Simulation summary

Task: estimate the GGA-PBEsol result for a neutral S vacancy (6-fold site) in Ba3SnS5 (I4/mcm, #140) (calculated in a cell of 36 atoms).
Answer: largest shift of a host atom 0.535 Å

Task: estimate the GGA-PBE result for a neutral native In interstitial in ordered InP0.8Sb0.2 (Cm, #8) (calculated in a cell of 30 atoms).
Answer: largest shift of a host atom 0.290 Å

Q: What does PBE+D3(BJ) give for a neutral H interstitial in bismuth pentafluoride (BiF5) (I4/m, #87) (calculated in a cell of 24 atoms)?
A: The largest shift of a host atom is 0.406 Å.

Task: estimate the GGA-PBE result for a neutral H interstitial in vanadium(II) fluoride (VF2) (P42/mnm, #136) (calculated in a cell of 24 atoms).
Answer: largest shift of a host atom 0.322 Å

Task: estimate the GGA-PBE result for a neutral native Si interstitial in ordered Ge0.125Si0.875 (Amm2, #38) (calculated in a cell of 32 atoms).
Answer: largest shift of a host atom 0.144 Å

Q: What does r²SCAN give for a neutral C interstitial in smithsonite (ZnCO3) (R-3c) (40-atom cell)?
A: The largest shift of a host atom is 0.737 Å.

Q: What does GGA-PBEsol give for a neutral H interstitial in ordered Sc0.25In0.75N (Pm-3m, #221) (calculated in a cell of 32 atoms)?
A: The largest shift of a host atom is 0.289 Å.

Task: estimate the r²SCAN result for a neutral native Ge interstitial in ordered Ge0.8Si0.2 (Imm2, #44) (calculated in a cell of 30 atoms).
Answer: largest shift of a host atom 2.565 Å

Q: What does GGA-PBE give for a neutral H interstitial in magnesium germanium nitride (MgGeN2) (R-3m, #166) (calculated in a cell of 28 atoms)?
A: The largest shift of a host atom is 0.298 Å.

Q: What does PBE+D3(BJ) give for a neutral native Sb interstitial in InSbTe3 (R3m, #160) (calculated in a cell of 35 atoms)?
A: The largest shift of a host atom is 0.451 Å.

Q: What does GGA-PBEsol give for a neutral Cu interstitial in Pb7S5Te2 (P-1, #2) (calculated in a cell of 28 atoms)?
A: The largest shift of a host atom is 0.282 Å.

Task: estimate the GGA-PBE result for a neutral O interstitial in InF3 (R-3c) (32-atom cell).
Answer: largest shift of a host atom 1.351 Å

Q: What does GGA-PBE give for a neutral native Ga interstitial in In2Ga4Sb3As3 (P3m1, #156) (calculated in a cell of 36 atoms)?
A: The largest shift of a host atom is 2.658 Å.

Q: What does GGA-PBE give for a neutral C interstitial in B1 scandium monosulfide (calculated in a cell of 32 atoms)?
A: The largest shift of a host atom is 0.919 Å.

Task: estimate the GGA-PBEsol result for a neutral N interstitial in aluminum (Al) (calculated in a cell of 36 atoms).
Answer: largest shift of a host atom 0.122 Å

Q: What does r²SCAN give for a neutral native Mg interstitial in Mg2SnSiN4 (Pc, #7) (calculated in a cell of 32 atoms)?
A: The largest shift of a host atom is 1.780 Å.

Q: What does GGA-PBEsol give for a neutral native Si interstitial in ordered Ge0.75Si0.25 (R3m, #160) (calculated in a cell of 28 atoms) (remark: doubtful: the result may have an error that comes from the set-up or the analysis)?
A: The largest shift of a host atom is 2.344 Å.

Task: estimate the GGA-PBEsol result for a neutral Al interstitial in In3AlO6 (R3) (40-atom cell).
Answer: largest shift of a host atom 1.796 Å

Q: What does PBE+D3(BJ) give for a neutral native S interstitial in SnPtS2Se2 (P-3m1, #164) (calculated in a cell of 24 atoms)?
A: The largest shift of a host atom is 0.483 Å.

Q: What does r²SCAN give for a neutral Cu interstitial in beta-Ag2Te (P21/c) (24-atom cell)?
A: The largest shift of a host atom is 0.351 Å.

Task: estimate the GGA-PBEsol result for a neutral O vacancy (site 1 of 4) in ordered Zr0.75Hf0.25O2 (P-4m2, #115) (calculated in a cell of 48 atoms).
Answer: largest shift of a host atom 0.108 Å

Q: What does r²SCAN give for a neutral C interstitial in D023 zirconium trialuminide (calculated in a cell of 40 atoms)?
A: The largest shift of a host atom is 0.156 Å.

Task: estimate the GGA-PBEsol result for a neutral native Ga interstitial in ordered Ga0.75Al0.25P (Pmm2, #25) (calculated in a cell of 32 atoms).
Answer: largest shift of a host atom 0.266 Å

Q: What does GGA-PBE give for a neutral native N interstitial in Ga5AlN4P2 (P3m1, #156) (calculated in a cell of 36 atoms)?
A: The largest shift of a host atom is 0.553 Å.

Q: What does r²SCAN give for a neutral Sb interstitial in Ga3Sb2As (Imm2) (30-atom cell)?
A: The largest shift of a host atom is 1.304 Å.

Q: What does r²SCAN give for a neutral native Ga interstitial in IGZO (InGaZnO4) (R3m, #160) (calculated in a cell of 28 atoms)?
A: The largest shift of a host atom is 1.281 Å.

Task: estimate the GGA-PBEsol result for a neutral O interstitial in rock-salt cesium bromide (Fm-3m, #225) (calculated in a cell of 32 atoms).
Answer: largest shift of a host atom 0.451 Å

Q: What does GGA-PBEsol give for a neutral N interstitial in Ta3Nb2C5 (C2/m) (30-atom cell)?
A: The largest shift of a host atom is 0.278 Å.

Task: estimate the GGA-PBEsol result for a neutral O interstitial in Ba3ZrTi2O9 (P-3m1) (30-atom cell).
Answer: largest shift of a host atom 0.333 Å

Q: What does r²SCAN give for a neutral N interstitial in Li2PNO2 (Cmc21) (48-atom cell)?
A: The largest shift of a host atom is 0.781 Å.

Task: estimate the GGA-PBE result for a neutral native Hf interstitial in HfZrCN (R3m, #160) (calculated in a cell of 28 atoms).
Answer: largest shift of a host atom 1.869 Å

Task: estimate the GGA-PBEsol result for a neutral Li interstitial in ordered Ga0.25Al0.75N (P-42m, #111) (-3% biaxial strain in the (001) plane, 32-atom supercell).
Answer: largest shift of a host atom 0.114 Å